Computed values

At the r2SCAN on r2SCAN+rVV10 geometries level, the 4-cation-layer unsupported (101) slab of anatase TiO2 (space group I41/amd) (2 by 1 cell, top and bottom faces each with 2 × (O removed, NH put in its place) per 39 Å² cell) (remark: not checked against measurements; these methods wrongly put other TiO2 phases below rutile) shows an energy relative to the bulk rutile (P42/mnm) phase and free NH3 and H2O at 0 K of 395.5 meV per cation and an E_rel of the parent bulk (ref. bulk rutile, P42/mnm) of -42.5 meV per cation.